DFT results

rhombohedral Ba3(AsO4)2(01-15) slab [R-3m] / r²SCAN / surface energy 0.65 J/m2
rhombohedral CdGa4Sb4Se [R3m] / HSE06 / energy of formation -0.34 eV/atom
geikielite (MgTiO3) / optB86b-vdW / density 3.87 g/cm³ / energy above competing phases -27 meV/atom; vs experiment: density 3.85 g/cm³ (hexagonal, 298 K)
Ag2HgGeTe4 [I-42m] / r2SCAN+rVV10 / volume 31.6 Å³/atom
cubic Rh7As [Fm-3m] / r²SCAN / share of the equilibrium shape on {100} 10.6 %
orthorhombic AgPTe(011) slab [Pnma] / r²SCAN / work function 5.21 eV
monoclinic InAl2As3(010) slab [Cc] / r2SCAN+rVV10 / surface energy 0.84 J/m2
perovskite LaWN3 / HSE06 (remark: without LO-TO splitting) / top optical phonon 1014 cm-1
cubic TaGe [P2_13] / r²SCAN / energy of the cheapest swap of two unlike atoms 3.41 eV
Mg3ZnSe4 [Pmn21] / r²SCAN / binding energy of a hydrogen-like donor 56.7 meV / orbital radius of a hydrogen-like donor 17.3 Å / static permittivity that screens a point charge 7.3
orthorhombic GdAsTe [Pnma] / r²SCAN / density 7.67 g/cm³ / energy above competing phases -41 meV/atom / cohesive energy 4.40 eV/atom
monoclinic CoAlGe(100) slab [P2_1/m], spin polarisation off / r²SCAN / work function 4.67 eV
hexagonal CaCoOS(10-11) slab [P6_3mc] / r2SCAN+U (remark: may be polar) / surface energy 1.08 J/m2
Mn5B6 [Cmmm] / r²SCAN / net moment 1.03 μB/atom
beta-Ga2O3 [C2/m], interstitial Na / the study of a defect (r2SCAN, against HSE06's band edges) / defect's formation energy in mid-gap, under the growth that favours it 1.57 eV / interstitial's formation energy in mid-gap, from its element 0.23 eV
orthorhombic Y2MoTe3O12 [Pnma] / r2SCAN+rVV10 / energy of formation -2.25 eV/atom
tetragonal Sr2Pt4Si2As [I-4m2] / r²SCAN / density 10.09 g/cm³ / energy above competing phases 60 meV/atom / cohesive energy 5.25 eV/atom / states at Fermi level 0.33 per eV per atom
cubic BaAu4Bi12 [Im-3] / r2SCAN+rVV10 / density 10.86 g/cm³ / energy above competing phases 41 meV/atom / cohesive energy 2.95 eV/atom / states at Fermi level 0.38 per eV per atom
tetragonal WSi2 [I4/mmm], (001) surface / PBEsol / surface energy 2.82 J/m2
Zn2SiO4 phase III / r2SCAN+rVV10 / calculated least direct gap 3.34 eV; vs experiment: Zn2SiO4 (willemite, R-3): band gap 5.4 eV
TlSc31O32(O2)16 [Cm] / r²SCAN / density 4.27 g/cm³ / energy above competing phases 83 meV/atom / cohesive energy 6.27 eV/atom
TiWAl6 [P4/mmm] / r²SCAN / density 5.40 g/cm³ / energy above competing phases 5 meV/atom / cohesive energy 4.59 eV/atom / states at Fermi level 0.25 per eV per atom
tetragonal Mn2Pd3(110) slab [I4/mmm] / RPBE / work function 4.28 eV
tetragonal SrPd2Si2 [I4/mmm] / r²SCAN / density 6.39 g/cm³ / energy above competing phases -12 meV/atom / cohesive energy 4.63 eV/atom / states at Fermi level 0.54 per eV per atom
Pd5Si [C2/m], interstitial B / r²SCAN / binding energy of one added B atom 0.39 eV / volume that one added B atom takes up 9.2 Å³ / change of the cell's net moment with one B atom added 0.00 μB
monoclinic Zr2V2C3 [C2/m], chlorine interstitial defect / r²SCAN / binding energy of one added Cl atom -1.32 eV / volume that one added Cl atom takes up 13.5 Å³ / change of the cell's net moment with one Cl atom added 0.00 μB
KNO3 phase II / r2SCAN+rVV10 / density 2.26 g/cm³ / energy above competing phases 7 meV/atom / cohesive energy 3.96 eV/atom; vs experiment: density 2.1 g/cm³ (298 K), cohesive energy 3.7396 eV per atom (298 K)
orthorhombic Sc5Ni4Ge6 [Immm] / r2SCAN+rVV10 / bulk modulus 125 GPa
orthorhombic TaNb4B6(001) slab [Amm2] / the study of adsorption in HSE06 (starting from r2SCAN's structures) (remark: on one of two sides that nearly tie) / adsorption energy of H by HSE06 -1.22 eV
HfZr2N4 [Cmcm], interstitial Ag / r²SCAN (remark: may include the filling of a band) / binding energy of one added Ag atom -4.54 eV
Pt2Si [I4/mmm], dilute Hg solute / r²SCAN / heat of solution of Hg 1.23 eV / heat of solution of Hg at saturation 1.37 eV / change of volume by one atom of Hg 12.2 Å³ / binding energy of Hg with a vacancy -0.19 eV
Hg2CdTe2Se [Cmc21], (010) surface / r2SCAN+rVV10 / surface energy 0.28 J/m2